Task: estimate the TASK result for an As dangling-bond defect (two As–Ga back bonds, one As–In) after Cl addition, in the interfacial region of Al2O3 on In0.5Ga0.5As(110) (1.0 Å into the In0.5Ga0.5As from interface 2, lower (110) face of In0.5Ga0.5As against Al2O3) (remark: one site in one model; shallow levels aren't counted; a lower structure may be missing; the passivant also bonds to other atoms; a nearby site is lower; a lower state of another sort isn't counted).
Answer: defect charge q stable over the whole In0.5Ga0.5As bandgap 0.00 e

Q: What does rev-vdW-DF2 give for the reaction SiH3CH3* → CH3* + SiH3* on Ni-terminated δ-Ni2Si(100) (axes b < a < c) precovered with 5.7 CO per nm² (A = 1.05 nm²) (remark: this method missed its lab check on clean surfaces' barriers; the layer rearranges into a higher form than its reference, and a lower one may exist; only an estimate, as no saddle converged; the clean surface's value is doubtful)?
A: The ΔΔE_TS (covered − clean, each vs. gas phase) is 1.29 eV.

Task: estimate the DD-r2SCAN result for the (Fe_Ga + H_i) complex in beta-gallium(III) oxide (Ga site, CN = 6 (O), d_avg = 2.00 Å, M = 4 μB (q = +2), 5 μB (q = +1)) (remark: the pair isn't bound at some charges; the host also self-traps holes; from an extrapolated curve; such barriers missed their lab check, and real ones can be far lower).
Answer: classical hole-capture energy barrier from the crossing of the configuration-coordinate curves, initial charge +1 0.05 eV and activation barrier for capture of a hole at charge +1, Marcus model 0.06 eV

Q: What does harmonic transition-state theory on optB88-vdW//rev-vdW-DF2 give for Si3H8* → SiH3SiH2SiH2* + H* on CoSi(100) (Co/Si-terminated) with 0.6 nm⁻² of preadsorbed 1,4-diisopropyl-1,4-diazabutadiene (1.56 nm² cell, iPr-dad: 1,4-diisopropyl-1,4-diazabutadiene) (remark: the same calculation in rev-vdW-DF2 missed its lab check on clean surfaces' barriers)?
A: The log10 of the reactive uptake coefficient at 300 °C, excluding site blocking by the layer is 0.0.

Task: estimate the LAK ΔSCF on r2SCAN geometries result for a Hf atom (bonded to 5 O at 2.01 to 2.20 Å and 1 Ti at 3.43 Å; 2.5 Å from the defect's centre; 2.8 Å into the orthorhombic Hf0.5Zr0.5O2 from the electrode's outer plane that the polarization points away from) at an O vacancy (1.4 Å outside the electrode's outer plane that the polarization points away from) in a stack of TiN(111)/orthorhombic Hf0.5Zr0.5O2/TiN(111) stack (remark: atoms' shifts narrowly missed their lab check; one small model of the interface; the stack's own moments are left out; without the defect, a final state screened by an electron from the metal, up to 1 eV under the poorly screened one; a final state screened by an electron from the metal, up to 1 eV under the poorly screened one; the frozen core made Hf's shifts 21% too large in test molecules).
Answer: Hf 4f core-level shift relative to the same atom in the defect-free structure -0.33 eV

Q: What does r2SCAN+rVV10 give for the Ni_i defect in BiSbTe3 (P2/m, #10) (alloy with ordered site occupancies)?
A: The shortest Ni–Te bond length, q = +2 is 2.74 angstrom.

Task: estimate the DFT (r2SCAN) result for silicon on the arsenic sublattice at the As-core Lomer dislocation in gallium(III) arsenide (F-43m, #216) (Burgers vector 1/2⟨110⟩, line along ⟨110⟩, glide plane (001), core structure: 5/7 ring, one defect per 16.0 Å of line) (remark: the crystal between the cell's cores is strongly sheared).
Answer: nearest-neighbour distance of Si in the bulk, charge state -1 2.37 angstrom and net charge on the silicon atom from Löwdin population analysis, for the bulk defect with total charge -1 -0.07 e

Q: What does PBEsol ΔSCF on HSE06 geometries give for an In atom (bonded to 4 O at 2.05 to 2.14 Å and 1 Cl at 2.55 Å; bonded to the added Cl; 1.4 Å into the amorphous InGaZnO4 from the interface) at an O vacancy with added Cl (charge +1; 0.4 Å into the amorphous SiO2 from the interface) in a stack of amorphous SiO2 on amorphous InGaZnO4 (model 2) (remark: atoms' shifts narrowly missed their lab check; one small model of the interface; includes a wider rearrangement of the stack)?
A: The In 3d core-level shift relative to the same atom in the defect-free structure is 0.54 eV, the initial-state contribution to the In 3d core-level shift relative to the same atom without the defect is 0.66 eV and the screening part of the defect-induced In 3d core-level shift (same atom, with vs. without the defect) is -0.12 eV.

Task: estimate the DFT (r2SCAN) result for an O atom (bonded to 3 Ga; 3.40 Å from the defect) at an O vacancy holding one H (charge -1; as H on metal; the missing O was bonded to 3 Ga and 1 Zn; nearest metals Ga at 1.5 Å, Ga at 1.8 Å, Zn at 2.2 Å, Ga at 2.4 Å and Zn at 3.4 Å) in a-InGaZnO (In:Ga:Zn = 1:4:1) (remark: such values missed their lab check; a learned potential made the glass; it may ionize in a larger cell; metals trap two of the electrons, and in HSE06 such forms are almost never as stable as charge +1).
Answer: nuclear quadrupole coupling constant C_Q of ¹⁷O 4.97 MHz and asymmetry parameter of the nuclear quadrupole interaction 0.51

Task: estimate the rev-vdW-DF2 result for the reaction hfac* → CHC(CF3)O* + CF3CO* on Ir(100) (hfac: hexafluoroacetylacetonate) (remark: this method missed its lab check).
Answer: energy barrier for the surface reaction from the adsorbed initial state 0.58 eV

Q: What does hybrid DFT (HSE06) give for V_Ga close to the interface of Al2O3 on the Ga-terminated (001) face of GaAs (distance into GaAs from interface 1 of 0.8 Å, interface 1 being the upper (001) face of GaAs with cation termination, against Al2O3, neighbours 2 As + 2 O) (remark: one site in one model; includes a wider rearrangement of the stack; not converged with the cell's size; this method missed its lab check; includes rebonding)?
A: The offset ΔQ of the potential energy minima in the configuration coordinate diagram, +1/-1 is 20.0 amu^½ Å.

Q: What does LAK on r2SCAN geometries give for an O atom (bonded to 2 In and 2 Zn; 3.59 Å from the defect) at interstitial H (charge -1; as H on metal; nearest metals Zn at 1.6 Å, In at 1.9 Å, Zn at 2.7 Å, Zn at 3.0 Å and Zn at 3.1 Å) in amorphous In-Zn oxide (In:Zn = 1:3) (remark: such values missed their lab check; a learned potential made the glass; usually not the lowest form at this charge)?
A: The nuclear quadrupole coupling constant C_Q of ¹⁷O is 2.39 MHz.

Task: estimate the PBE0-D3(BJ)/SMD//B3LYP-D4 result for Si-H bond breaking by aqueous OH⁻ etchant on silicon (Si(SiH3)3-H cluster model) (explicit solvation by 4 further H2O, 1 mol dm⁻³ etchant, by an associative mechanism) (remark: this method missed its lab check).
Answer: activation free energy at 25 °C (largest rise from the reactants or any earlier minimum) 70.8 kJ/mol and decadic logarithm of the Eyring–Polanyi rate per bond in s⁻¹ at 25 °C with etchant at 1 mol dm⁻³ 0.4

Task: estimate the hybrid DFT (HSE06) result for substitutional La at the Al site in an amorphous Al2O3 stack between TiN(001) electrodes with 5.2 extra O/nm² (in the a-Al2O3 dielectric, 6.3 Å from the terminating plane of the electrode at interface 1, first shell of 6 O, density per area 8.6×10¹³ cm⁻²) (remark: one site in one model; includes a wider rearrangement of the stack; a hybrid's energy for a metal is a doubtful reference; not checked against measurements).
Answer: formation energy at the electrode's Fermi level (against double hcp La and fcc Al) 1.67 eV

Q: What does PBEsol ΔSCF on r2SCAN+rVV10 geometries give for an N atom (in C4H12N2Sn; bonded to 2 C and Sn) of reacted Sn(NMe2)4 (split into C4H12N2Sn (on Al and N), C2H6N (on Al and N) and C2H6N (on Al)) on clean AlN(10-10) surface (adsorbed at an areal density of 0.59/nm²) (remark: not checked against measurements; other products may be lower)?
A: The N 1s BE shift vs. N bonded to 2 C and Sn in Sn(NMe2)4(g) is -1.31 eV.

Task: estimate the rev-vdW-DF2 result for the reaction Al(N(CH3)2)2(Me-amd)* → Al(N(CH3)2)2* + Me-amd* on Al/Cu-terminated θ-CuAl2(101) (Me-amd: N,N'-dimethylacetamidinate) (remark: this method missed its lab check; the surface itself rearranges).
Answer: energy barrier for the surface reaction from the adsorbed initial state 0.58 eV and transition-state energy relative to the gas-phase reactant -1.66 eV